Calculated properties

With r²SCAN molecular dynamics, we obtain for one impact of a neutral 5 eV H atom on bare W(110) (incident along the normal, aimed at a point 0.1 Å from the highest W atom, on a line that passes 0.10 Å from W at the top and 1.48 Å from W 2.1 Å below the top, slab at 0 K) (remark: not checked against measurements; one trajectory, not a mean; leaves out the loss to the electrons, which may be larger) a number of the slab's bonds left broken of 0.00. With r²SCAN molecular dynamics, we obtain for one impact of a neutral 25 eV Ar atom on monolayer of MoS2 (incident along the normal, aimed at a point 0.1 Å from the middle of the widest gap between the top atoms, on a line that passes 1.73 Å from S at the top and 1.87 Å from S at the top, slab at 0 K) (remark: not checked against measurements; one trajectory, not a mean) a number of the slab's bonds left broken of 0.00. Calculations on one impact of a neutral 15 eV Ar atom on rearranged form of amorphous SiO2 with F (incident along the normal, on a line that passes 0.56 Å from F 1.4 Å below the top and 0.92 Å from Si 2.3 Å below the top, slab at 0 K) with r²SCAN molecular dynamics (remark: not checked against measurements; a longer run might end differently; one trajectory, not a mean; a learned potential made the glass) yield a number of the slab's bonds left broken of 0.00. Calculations on one impact of a neutral 6.8 eV Xe atom on pristine platinum (111) surface (impact at 30° to the surface normal on a slab at 0 K, incoming line at perpendicular distances of 0.68 and 1.95 Å from two uppermost Pt atoms) with r²SCAN molecular dynamics (remark: not checked against measurements; one trajectory, not a mean) yield a number of the slab's bonds left broken of 0.00.